* a-SiO2 (4.1 OH/nm²), reaction O-[C3H9Si]* + ZnEt2 → O-ZnEt* + [C3H9Si]Et (ZnEt2 = diethylzinc) at a full inhibitor layer of (dimethylamino)trimethylsilane (bound by SiMe3(NMe2) + H* → SiC3H9* + C2H7N; 2.8 per nm²), cell footprint 1.45 nm², gas pressure set to 10 Pa: transition-state theory on ωB97M-V//r2SCAN+rVV10 (remark: not checked against measurements; one patch of a glass that a learned potential made; the slab has a lower form; with estimated vibrations) common logarithm of the forward reaction rate coefficient (per second, from the adsorbed state) at 250 °C -7.5
* W(110)/m-HfO2(010)/W(110) (+5.6 O/nm²), W atom (bonded to 2 O at 2.04 to 2.21 Å, 1 N at 2.14 Å and 6 W at 2.69 to 3.25 Å; bonded to the added N; in the electrode's outer plane) at N on O's site (1.7 Å into the monoclinic HfO2(010) from the electrode's outer plane) in a stack: LAK ΔSCF on r2SCAN geometries (remark: atoms' shifts narrowly missed their lab check; one small model of the interface) defect-induced shift in the W 4f binding energy of the same atom 0.09 eV
* Ni(CO)4* → Ni(CO)3* + CO* on Al/Ni-terminated NiAl(110) with 22.4 Ni/nm² preadsorbed, surface cell area 0.94 nm²: RPBE//rev-vdW-DF2 transition-state energy referenced to the vapor-phase reactant -0.81 eV
* an adlayer of SiH3 on Cu(111), 0.9 nm² cell: rev-vdW-DF2 average formation energy per adsorbed species at 1.1 per square nanometre, relative to SiH4 and H2 in the gas phase -0.54 eV, average formation energy per adsorbed species at 2.2 per square nanometre, relative to SiH4 and H2 in the gas phase -0.55 eV, average formation energy per adsorbed species at 3.3 per square nanometre, relative to SiH4 and H2 in the gas phase -0.57 eV, average formation energy per adsorbed species at 4.4 per square nanometre, relative to SiH4 and H2 in the gas phase -0.59 eV, average formation energy per adsorbed species at 5.5 per square nanometre, relative to SiH4 and H2 in the gas phase -0.55 eV, average formation energy per adsorbed species at 6.7 per square nanometre, relative to SiH4 and H2 in the gas phase -0.41 eV
* CH3NCH2* → CH3NCH* + H* on Mo(110): optB88-vdW//rev-vdW-DF2 (remark: the same calculation in rev-vdW-DF2 missed its lab check) forward activation barrier from the adsorbed reactant 0.38 eV, transition-state energy referenced to the vapor-phase reactant -2.21 eV
* CuBe2 (Fd-3m): r2SCAN meta-GGA (remark: not checked against measurements) Cu s contribution to the projected density of states at the Fermi level 12 %, Cu p contribution to the projected density of states at the Fermi level 13 %, Cu d contribution to the projected density of states at the Fermi level 21 %, Be s contribution to the projected density of states at the Fermi level 12 %, Be p contribution to the projected density of states at the Fermi level 42 %
* niobium diboride (NbB2) (P6/mmm, #191), vacancy-mediated migration of copper, substituting for Nb, as a complex with a vacant Nb site: RPBE on r2SCAN geometries (remark: the same calculation in r2SCAN missed its lab check) diffusion activation energy at constant vacancy concentration 4.87 eV
* amorphous InGaZnO4 of low density (5.53 g/cm³), O atom (bonded to 3 In and 1 Ga; 2.69 Å from the defect) at interstitial H (charge -1; as H on metal; nearest metals Zn at 1.6 Å, Ga at 2.0 Å, Zn at 3.0 Å, Zn at 3.1 Å and In at 3.2 Å): HSE06 on r2SCAN geometries (remark: such values missed their lab check; a learned potential made the glass; usually not the lowest form at this charge) ¹⁷O quadrupole coupling C_Q (eQV_zz/h) -3.08 MHz
* HfF4 adsorbed on bare β-Mo2N(001), coverage 0.69 per nm², intact: vdW-DF2 (remark: the same calculation in r2SCAN+rVV10 missed its lab check; the surface is metastable, as it has a lower form) adsorbate binding energy Eb (more negative = stronger binding) -1.95 eV
* Yb_Al substitutional defect at the 180° DW on (11-20) in wz-AlN, armchair 180° wall, charge state 0, A = 107 Å² per defect, wall moved as a whole and held flat: r2SCAN+rVV10 (remark: not checked against measurements) energy barrier for the DW to step through the point defect, easy direction of motion 1.854 eV, activation energy for the domain wall to step through the defect (harder direction) 1.854 eV, overall energy barrier for the domain wall to pass the defect, easier direction 2.146 eV, maximum cumulative energy rise as the domain wall passes the defect, harder direction 2.146 eV, pristine-wall migration barrier for the same area of wall 2.042 eV
* H-terminated Si(111) with one H per top-layer Si atom, etch step I2(g) → I (on its neighbour I) + I (on the site's own Ge), with the surface's Ge-I parted, which frees I2 (the first reaction of I2 near the Ge-Si back bond of (*Si)GeI3), 1.15 nm² surface cell: transition-state theory on rev-vdW-DF2//r2SCAN+rVV10 (remark: r2SCAN+rVV10 missed its lab check on barriers; another bond may react more easily) log10 of the pseudo-first-order rate constant in s⁻¹ per free site, from the gas at 1 Torr and 25 °C -3.4, log10 of the pseudo-first-order rate constant in s⁻¹ per free site, from the gas at 1 Torr and 250 °C -1.0, log10 of the pseudo-first-order rate constant in s⁻¹ per free site, from the gas at 1 Torr and 600 °C 0.4, log10 of the surface reaction rate constant in s⁻¹ at 25 °C, from the adsorbed state -1.9, log10 of the surface reaction rate constant in s⁻¹ at 250 °C, from the adsorbed state 4.3, log10 of the surface reaction rate constant in s⁻¹ at 600 °C, from the adsorbed state 7.6
* amorphous Si2N2O, reaction Si-N + H2O → Si-OH + H-N of one molecule with one Si-N bond, at one 1.75 Å bond picked as typical, with the attacked Si bonded to 4 N, and the leaving N to 3 Si at angles of 109° and 121° to the bond: transition-state theory on r2SCAN+rVV10 (remark: not checked against measurements; a learned potential made the glass; the attacked bond doesn't fully break; no tunnelling or back reaction) log10(A/s⁻¹) at 900 °C (ZPE term included in A) 12.5
* gas-phase reaction SnMe4 + H2S → SnMe3(SH) + CH4: PBE0-D3(BJ) absolute wavenumber of the transition state's imaginary normal mode 1174 1/cm, interatomic distance between sulfur and hydrogen in the transition state, for the bond that breaks 1.757 Å, interatomic distance between tin and carbon in the transition state, for the bond that breaks 2.407 Å, internuclear distance of the partially formed C-H bond in the activated complex 1.355 Å, internuclear distance of the partially formed Sn-S bond in the activated complex 2.978 Å
* gas-phase EI fragmentation Sn(GeH3)Cl3 + e⁻ → [Sn(GeH3)Cl2]⁺ + Cl + 2e⁻: B2GP-PLYP-D3(BJ)//ωB97X-D3(BJ) (remark: not checked against measurements) minimum energy thermochemically required for the reaction at 0 K 11.13 eV
* fcc Ir (Fm-3m), Mo migration by the vacancy mechanism, path: the lowest for long-range travel, on Ir's site, paired with a vacancy of Ir: RPBE diffusion barrier 2.74 eV
* Si–N bond cleavage by F⁻ in the silicon nitride cluster model SiF3-N(SiH3)2 in aqueous solution, 3 additional explicit H₂O, etchant at 1 mol L⁻¹, associative reaction path: LC-ωPBE-D3(BJ)/SMD//B3LYP-D4 (remark: this method missed its lab check; no saddle was found, so a constrained structure stands in for it; in ωB97M-V/SMD it lies below a neighboring minimum, so is no barrier from that side) G_rel of the 1st TS (forming Si–F bond, 25 °C, zero at separated reactants) 35.2 kJ/mol
* transition state of the gas-phase silylation Ir(EtCp)(chd) + SiH4 → Ir(SiH3)(chd) + EtCpH, singlet path; EtCpH: 1-ethylcyclopentadiene, chd: 1,3-cyclohexadiene: ωB97X-D3(BJ) r(H–C) for the bond being formed 1.64 Å, forming-bond H-C Mayer BO 0.35
* clean Rh(111), C atom (bonded to 2 H and C, and to Rh of the surface; one of 2 alike) of intact adsorbed C2H4, adsorbed at a surface density of 1.01 × 10¹⁴ per cm²: r2SCAN ΔSCF on r2SCAN+rVV10 geometries binding energy of the C 1s photoemission line (zero at the Fermi level, calibrated using one measured line) 283.79 eV
* YNiIn (P-62m), r2SCAN structure: r2SCAN with spin–orbit coupling average Fermi velocity 4.11 ×10⁵ m/s
* the first transition state in the aqueous cleavage of the Si-Si bond of Si(OH)-Si at a corner of a ten-atom cage cut from silicon and capped with H, as on a (111) face (a cluster model of silicon) by F⁻, 3 further explicit waters, etchant at 1 mol/L, associative path; at this point: Si-F forms: ωB97M-V/SMD//B3LYP-D4 Wiberg bond order (WBO) of the silicon–silicon bond to the leaving group 0.93, IAO charge on the central Si atom 0.70 e, IAO charge on the leaving Si 0.18 e, Wiberg bond index of the forming Si–F bond 0.19
* an N dangling bond (backed by three Ga) with added H near the interface of SiO2 on the polar faces of GaN, 1.1 Å into the GaN from interface 2, the N face, (000-1), of GaN against SiO2: HSE06 hybrid DFT (remark: one site in one model; shallow levels aren't counted; a lower structure may be missing) q (E_VBM ≤ EF ≤ E_CBM, GaN) 0.00 e
* the aqueous cleavage of the Si-O bond of SiH(SiH3)2-OH (a cluster model of silicon) by HF with H3O⁺, 3 further explicit waters, etchant at 1 mol/L, its parts already together, associative path: r2SCAN-D4/SMD//B3LYP-D4 (remark: this method missed its lab check) Gibbs free energy of the reactant complex relative to the separated reactants at 25 °C 25.6 kJ/mol, Gibbs free energy of the first transition state (Si-F bond formation and 3 H transfers) relative to the separated reactants at 25 °C 44.5 kJ/mol, ΔGIM relative to the sum of the isolated reactants (adduct intermediate, T = 25 °C) 30.1 kJ/mol, ΔG(separated reactants → product complex) at 25 °C 11.7 kJ/mol
* D019 Al3Y (P63/mmc, #194), orientation-averaged, single crystal, diffuse surface scattering (p = 0): RPBE + a Boltzmann size-effect model (remark: not checked against measurements; its bulk resistivity comes from a calculation that missed its lab check) resistivity at 295 K for a film thickness of 5 nm 41.5 μΩ·cm, resistivity at 295 K for a film thickness of 10 nm 31.4 μΩ·cm, resistivity at 295 K for a film thickness of 20 nm 25.9 μΩ·cm, resistivity at 295 K for a film thickness of 50 nm 22.6 μΩ·cm
* solid Si3O3Cl6 (SMILES Cl[Si]1(Cl)O[Si](Cl)(Cl)O[Si](Cl)(Cl)O1), molecular crystal, space group P-1, 2 formula units per primitive cell: rev-vdW-DF2 (remark: this method missed its lab check on differences between like compounds; melting and decomposition are ignored; this functional's sublimation energies depend on the pseudopotentials) log10(p_vap/Pa) at -25 °C -1.1, log10(p_vap/Pa) at 25 °C 1.7, log10(p_vap/Pa) at 75 °C 3.7, T_subl at p_sat = 1 Torr 308 K
* the gas-phase dissociative ionization e⁻ + TiCpCl → TiCp + Cl⁺ + 2 e⁻: r2SCAN-D4//ωB97X-D3(BJ) (remark: not checked against measurements; a ground state's spin is unsure) minimum energy thermochemically required for the reaction at 0 K 18.55 eV
* a-HfO2 (6.7 OH/nm²), reaction O-[C4H12NSi]* + Hf(MeCp)2Me(OMe) → O-Hf(MeCp)2(OMe)* + [C4H12NSi]Me (Hf(MeCp)2Me(OMe) = methoxo(methyl)bis(methylcyclopentadienyl)hafnium) at a full inhibitor layer of bis(dimethylamino)dimethylsilane (bound by SiMe2(NMe2)2 + H* → SiC4H12N* + C2H7N; 1.7 per nm²), cell footprint 1.19 nm², gas pressure set to 10 Pa: transition-state theory on rev-vdW-DF2//r2SCAN+rVV10 (remark: not checked against measurements; from a constrained structure, not a true saddle; one patch of a glass that a learned potential made; other bonds change too; the final products' energy is unknown; with estimated vibrations) log10 of the net turnover frequency in s⁻¹ at 150 °C, neglecting competing reactions -44.4, log10 of the net turnover frequency in s⁻¹ at 250 °C, neglecting competing reactions -36.7, log10 of the net turnover frequency in s⁻¹ at 350 °C, neglecting competing reactions -31.4
* NH3 on hydroxylated α-Al2O3(0001) with 15.3 bridging OH per nm², molecular adsorption, coverage 0.73 nm⁻²: r2SCAN+rVV10 E_def,surf 0.05 eV, deformation energy of the adsorbate 0.00 eV, interaction energy between the deformed adsorbate and the deformed surface -0.59 eV, nonlocal vdW term of the adsorption energy -0.11 eV, ΔZPE of adsorption 0.08 eV, largest harmonic wavenumber of the adsorbed species 3600 1/cm
* 2×1 reconstruction of the Si0.5Ge0.5 (100) surface terminated with one chlorine per dimerized atom, reaction Cl* + Si2H6 → H* + SiH2(SiH3)Cl, 1.22 nm² supercell: r2SCAN+rVV10 (remark: this method missed its lab check on barriers; a lower path may exist; a lower, reacted state exists; one random arrangement of the alloy) activation barrier from the adsorbed state 1.42 eV
* SiO2/4H-SiC stack with (0001) and (000-1) interfaces, added Si atom (bonded to 4 Si at 2.17 to 2.24 Å; 1.1 Å into the 4H-SiC from the interface at the Si face (0001) of 4H-SiC) at Si on C's site (charge 0; 1.1 Å into the 4H-SiC from the interface at the Si face (0001) of 4H-SiC) in a stack: PBEsol ΔSCF on HSE06 geometries (remark: atoms' shifts narrowly missed their lab check; one small model of the interface; the frozen core made Si's shifts 12% too large in test molecules) Si 2p BE shift (reference: mean peak position inside defect-free 4H-SiC) -2.51 eV, initial-state term of the Si 2p XPS chemical shift, measured from the mean peak position within the 4H-SiC of the defect-free model -2.36 eV, Si 2p binding energy shift due to final-state effects, relative to the average inside the 4H-SiC with the defect absent -0.15 eV
* gas-phase reaction SiH3(OAc) → SiH3 + OAc: a collision-limit estimate on ωB97M-V//PBE0-D3(BJ) (remark: not checked against measurements) log10 of the upper limit to the high-pressure-limit rate constant (s⁻¹) at 200 °C -34.6, log10 of the upper limit to the high-pressure-limit rate constant (s⁻¹) at 300 °C -25.3, log10 of the upper limit to the high-pressure-limit rate constant (s⁻¹) at 400 °C -18.8
* cuprite (copper(I) oxide), nitrogen-hydrogen pair (N_O–H_i), most stable geometry for each charge state: DD-r2SCAN (remark: not checked against measurements) relaxation volume in charge state 0 1.1 Å3, minimum dE_f/dε over defect orientations for biaxial tensile strain in the (001) plane, charge state 0 -23 meV/%, biaxial strain coefficient of the defect formation energy ((001) plane, tensile positive), highest value over all orientations, charge state 0 9 meV/%, rate of change of the formation energy with uniaxial-stress tensile strain along [110], q = 0, lowest value over orientations -20 meV/%, strain derivative of the defect formation energy for uniaxial stress along [110] (tensile strain positive), charge state 0, maximum over defect orientations 11 meV/%
* elementary step CH2CCH* + * → CH2C* + CH* on Ru(0001): RPBE//rev-vdW-DF2 (remark: not checked against measurements) reaction energy with each species adsorbed separately -0.48 eV